crystal, symmetry, system, theory, remark, result
wurtzite AlN co-doped with Mg (25% of cation sites) and Sn (25% of cation sites), -, "stress-free, one quasi-random Al24Mg12Sn12N48 cell", HSE06 on r2SCAN+rVV10 geometries, this method missed its lab check, calculated electronic band gap (counting any defect levels) 2.06 eV
CoTi, "Pm-3m, cubic", "interstitial C diffusion, under 1 bar each of CH4 and H2, as if the solution stayed dilute and no compound formed", r2SCAN+rVV10 + harmonic transition-state theory on rescaled r2SCAN geometries and vibrations, "not checked against measurements; run without spin, though r2SCAN and PBEsol would make the crystal ferromagnetic; the whole cell distorts at a saddle, so it may depend much on the cell's size; reaching this path from the most stable site may cost more; beyond the dilute limit, so only a formal value", log10 permeability in atoms/(m·s) at 100 °C 16.5; log10 permeability in atoms/(m·s) at 400 °C 22.0; log10 permeability in atoms/(m·s) at 800 °C 24.8
zirconium disilicide, "Cmcm, orthorhombic", "Co-for-Zr substitution (Co_{Zr}), rich limits set by the pure elements or spontaneous vacancies, ignoring other compounds", optB86b-vdW on r2SCAN geometries, not checked against measurements, "solution energy of Co under Zr-rich conditions, relative to bulk Co 2.89 eV; solution energy of Co under Si-rich conditions, relative to bulk Co 0.88 eV"
"pyridine adsorbed on AlN(0001), with OH on three in four of the top Al atoms and H2O on the rest", -, "coverage 1.00 per nm², intact", r2SCAN+rVV10, "the slab has an unscreened polarization field; the surface is metastable, as it has a lower form", smallest H-acceptor separation among surface-donated O-H···N hydrogen bonds 1.50 Å